Computed values

We ran hybrid DFT (HSE06) on RbSrCrCl6 (space group No. 163) and found that its calculated energy band gap is 4.4 eV.